First-principles data

Calculations on C on N's site next to Ti on Al's site in wurtzite AlN (P63mc) (charge +1, spin 1/2, about C3v symmetry, nucleus: Al with 4 N at 1.89 to 1.90 Å, 4.32 Å from the atom with the most spin, mean of 6 alike) with HSE06 (remark: the isotropic part lacks core polarization) yield a smallest-magnitude principal value of the ²⁷Al hyperfine tensor of -0.63 MHz, an intermediate-magnitude principal component of A(²⁷Al) of 0.83 MHz and a principal ²⁷Al hyperfine coupling of largest magnitude of -0.88 MHz.
With HSE06, we obtain for the (Si(Al) + Hf(Al)) complex in θ-aluminum(III) oxide (charge +1, spin 1/2, on the Al site with 4 O at a mean 1.77 Å and the Al site with 6 O at a mean 1.93 Å, about Cs symmetry, nucleus: Al with 6 O at 1.84 to 2.01 Å, 4.38 Å from the atom with the most spin) (remark: this charge is never the stable one; the isotropic part lacks core polarization) a smallest-magnitude principal value of the ²⁷Al hyperfine tensor of 30.8 MHz, an intermediate-magnitude principal component of A(²⁷Al) of 31.1 MHz and a principal ²⁷Al hyperfine coupling of largest magnitude of 35.3 MHz.